With DD-RSH-CAM, we obtain for the point defect N_Se in α-Bi2Se3 (6c Wyckoff site, 3 Bi neighbors, mean distance 2.85 Å) a minimum N–Bi interatomic distance in charge state -1 of 2.22 angstrom and a nitrogen displacement from the lattice site in the -1 charge state of 0.75 angstrom.